formula	space group	system	functional	nearest-neighbor B-P distance (charge state +3) [Å]	nearest-neighbor B-P distance (charge state +1) [Å]	nearest-neighbor B-P distance (charge state 0) [Å]	nearest-neighbor B-P distance (charge state -1) [Å]
GaAl3P4	P-43m	interstitial B, an ordered alloy	r2SCAN meta-GGA	1.98	1.89	1.89	1.83